Compound & Symmetry & Case & Method & Computed widest gap in the density of states around E$_F$ [eV] & Computed energy gap between occupied and unoccupied states [eV] & experimental value \\
\hline
alpha-quartz GeO$_2$ & P3$_1$21 & Mn substitutional on Ge ($\mathrm{Mn_{Ge}}$), 1 out of 9 & r²SCAN & 1.335 & 1.335 & undoped GeO2 (hexagonal, quartz type, P3121): band gap 6.6 eV \\
tetragonal CaWO$_4$ & - & - & LAK & 4.672 & 4.672 & - \\
stannite Cu2CdGeSe4 & I-42m & Ga substituting for Cu, 1 in 8 & HSE & 0.428 & 0.000 & undoped Cu2CdGeSe4 (α, stannite type, I-42m): band gap 1.2 eV \\
mullite-type Bi$_2$Al$_4$O$_9$ & - & - & LAK & 3.508 & 3.508 & - \\